Calculated properties

When Re3Si in Pm-3n is calculated with DFT-r2SCAN, the volume is 14 A^3/atom.